Crystal & Case & Functional & Remark & Result \\
\hline
hydroxylated α-cristobalite SiO2(101) (single silanols, 4.9 OH/nm²) & C atom (in C7H9MgO3; bonded to O and 3 C) of the adsorbed product of the step O-Mg(EtCp)* + O3 → O-Mg(EtCpO3)* (earlier: Mg(EtCp)2 binds at O-H and loses EtCp as EtCpH), areal coverage of 0.61 per square nanometer & HSE06 ΔSCF on r2SCAN+rVV10 geometries & not checked against measurements; the product may have lower forms & core-level C 1s binding-energy shift (relative to C bonded to 3 C and Mg in gaseous Mg(EtCp)2) 1.53 eV \\
hydroxyl-terminated α-Al2O3(0001) at a bridging OH coverage of 15.3 nm⁻² & C atom (bonded to 3 H and Al; C-Al 1.98 Å; one of 2 alike) of intact adsorbed Al2Me6, areal coverage of 0.73 per square nanometer & r2SCAN ΔSCF on r2SCAN+rVV10 geometries & not checked against measurements; partly dissociated, with a bond stretched by over 18% & core-level C 1s binding-energy shift (relative to C bonded to 3 H and Al in gaseous Al2Me6) -1.56 eV; initial-state part of the C 1s shift (relative to C bonded to 3 H and Al in gaseous Al2Me6) -0.72 eV; final-state (screening) part of the C 1s shift (relative to C bonded to 3 H and Al in gaseous Al2Me6) -0.84 eV \\
clean (-111) face of HfO2 in the monoclinic phase & C atom (in C4H10Ga; bonded to 3 H and C; 2.2 Å above the adsorbate-free surface's top heavy atom) of the adsorbed product of the step GaEt3 → GaEt2* + Et*, areal coverage of 0.76 per square nanometer & r2SCAN ΔSCF on r2SCAN+rVV10 geometries & not checked against measurements; the product may have lower forms & C 1s XPS chemical shift vs. C bonded to 3 H and one C in gaseous TEGa -0.64 eV; initial-state part of the C 1s shift (relative to C bonded to 3 H and C in gaseous GaEt3) 0.51 eV; ΔE_FS(C 1s) relative to C bonded to 3 H and C in gaseous GaEt3 -1.15 eV \\
Si(100)-(2×1), with one F on each dimer atom & C atom (in C4F5; bonded to 2 C and F) of reacted hexafluorobutadiene (split into C4F5 (on Si) and F (on Si)), coverage 0.85 per nm² & PBEsol ΔSCF on r2SCAN+rVV10 geometries & not checked against measurements; other products may be lower & C 1s binding energy shift with respect to C bonded to 2 C and F in the free C4F6 molecule -1.01 eV \\